Calculated properties

When GaVO3 in R-3 is calculated with vdW-DF2 (remark: doubtful: it includes the strain energy of another functional's geometry), the formation energy is -2.14 eV/atom.

We ran PET-OMat-S+D3(BJ) (machine-learned potential) on Sb4S3Te3 in Cm and found that its formation energy is -0.20 eV/atom.

When a sheet of Bi2Sb2STe5 in Pm (1 layer) is calculated with PBE+D3(BJ), the formation energy is -0.12 eV/atom.

When an atomically thin sheet of SnZrSe4 is calculated with DFT-LDA, the formation energy is -0.72 eV/atom.